DFT results

| compound | system | functional | result |
|---|---|---|---|
| gaseous Zr(SH)4 | - | PBE0-D3(BJ) | distance from the central Zr to the ligand S atom 2.423 Å; intrinsic atomic orbital charge on the central Zr 1.08 e; Bader charge of the central Zr atom 2.14 e |
| gaseous Zr(SH)3⁺ | singlet, cation of: tris(sulfanyl)zirconium | ωB97X-D3(BJ) | centre-to-ligand Zr–S distance 2.346 Å; θ(S–Zr–S) 113 degrees |